Calculated properties

Compound	Space group	System	Theory	Remark	net μ_spin per cell [μ_B]	Largest atomic spin magnetic moment [μ_B]
Na2NiO2	C2/m, #12	copper dopant on a nickel site, 1 in 7	BLYP	-	1	0.493
KHgAs	P6_3/mmc, #194	tin dopant on an arsenic site, 5.56% Sn	PBEsol	doubtful	0.195	0.024